Calculated properties

| compound | case | theory | remark | result |
|---|---|---|---|---|
| germanium (100) surface in the 2×1 reconstruction with one hydrogen atom at each end of every dimer | etch step (*Ge)2(*GeH)GeCl + H2O(g) → (*Ge)2GeCl(OH) + *GeH2 (H2O breaking the Ge-Ge dimer bond), simulation box with 1.28 nm² in-plane area | RPBE//r²SCAN+rVV10 | r2SCAN+rVV10 missed its lab check on barriers | Ea (from the adsorbed state) 1.44 eV; TS energy relative to isolated reactants 1.44 eV; reverse activation energy 0.89 eV |
| α-cristobalite SiO2(101) with 4.9 single silanols per nm² | reaction O-H* + SiMe(OMe)3 + H2O → O-SiMe(OMe)2* + MeOH + H2O (first ligand exchange), 1.63 nm² cell | RPBE//r²SCAN+rVV10 | r2SCAN+rVV10 missed its lab check on barriers | activation energy Ea measured from the adsorbed state 1.62 eV; TS energy relative to isolated reactants 1.32 eV; reverse barrier from the adsorbed products 1.61 eV; overall activation energy (maximum energy increase from any state to any later state, including desorption) 1.62 eV |